Calculated properties

We ran r2SCAN with spin–orbit coupling on conduction electrons in Hf2(CN2)N2 (P-3m1) and found that its maximum power factor per unit relaxation time (PF/τ) at 300 K is 12 ×10¹⁰ W/(m K² s), its maximum power factor per unit relaxation time (PF/τ) at 600 K is 28 ×10¹⁰ W/(m K² s) and its maximum power factor per unit relaxation time (PF/τ) at 900 K is 43 ×10¹⁰ W/(m K² s).
When ZnAl2Se4 (zinc aluminum selenide) (I-4) (300 K) is calculated with DFT-r2SCAN, the phonon thermal conductivity is 9.4 W m-1 K-1, the lattice thermal conductivity κ_l in the absence of isotopic disorder is 9.7 W m-1 K-1, the polycrystalline lattice thermal conductivity (100 nm grain size) is 4.4 W m-1 K-1, the phonon thermal diffusivity D_ph is 6.0 mm²/s, the C_V is 1.56 MJ/(m³ K) and the anharmonic linewidth/frequency (heat-capacity-weighted, %) is 0.73.
We ran r2SCAN+rVV10 on Y4AgBiS8 (R3m) (at 600 K) and found that its third-order force as a percentage of the second-order force for classical thermal displacements is 29, its percent 4-phonon contribution to τ⁻¹ of heat-carrying phonons is 21 and its percentage of κ_lat carried by phonon coherences is 27.
We ran r2SCAN+rVV10 on IrTe6Cl3 (R-3c) and found that its iridium phonon band centre is 144 cm-1, its tellurium phonon band centre is 122 cm-1 and its chlorine phonon band centre is 119 cm-1.